Computed values

Formula; Symmetry; Case; Theory; Remark; Result
NbAu2(10-10) surface; No. 191; 16.0 Å thin film; PBEsol; -; average DOS within approximately ±0.2 eV of the Fermi level 0.691 states/eV per atom
Pb5CdSe6(010) surface; No. 12; 6.4 Å thin film; MACE-MPA-0 (machine-learned potential); -; surface energy σ 0.4 J/m²
Ir8Pd(100) surface; No. 139; 8.1 Å thin film; MS1; -; electron work function 4.9 eV
Ta8Ni; No. 139; -; HSEsol; -; average DOS within approximately ±0.2 eV of the Fermi level 0.632 states/eV per atom
Y2Se3; No. 167; -; MACE-MPA-0 (machine-learned potential); -; volume per atom 29 Å³/atom
MoCo5(10-10) surface; No. 189; 7.5 Å thin film; HSEsol; doubtful: it includes the strain energy of another functional's geometry; surface energy σ 1.9 J/m²
BeZn3Se4; No. 215; Te substituting for Se, 1 of 16 replaced; r2SCAN+D4; -; ΔE_sub 0.8 eV
SrAg2Te2; No. 139; -; PBEsol; without LO-TO splitting; highest optical phonon frequency at Γ 133 cm⁻¹
VSn2S5Se; No. 8; 2D sheet, 1L; rVV10; -; cleavage energy Ecl 0.4 J/m²
Ca2Pd6Ga; No. 12; -; HSE06; -; average DOS within approximately ±0.4 eV of the Fermi level 0.266 states/eV per atom
Li4TeO5; No. 2; N substituting for O (site 5 of 5), 1 of 20 replaced; HSE06; -; "a 5.136 angstrom; lattice parameter b 5.210 angstrom; lattice parameter c 7.722 angstrom; average of the 6 shortest interatomic distances from the doping site 2.136 angstrom; relative change in mean atomic volume 1.137 %"
Nb6AlGa; No. 200; -; rSCAN; -; volume per atom 17 Å³/atom